| Formula | Symmetry | System | Theory | Result |
|---|---|---|---|---|
| TiMn2Pt3 | Cmmm, No. 65 | - | r2SCAN | calculated Eg 0.00 eV |
| Yb8Ge3Sb5 | I4/mmm | 121Sb Mössbauer spectrum | r2SCAN+rVV10 | ⟨δ⟩ relative to InSb 1.31 mm/s |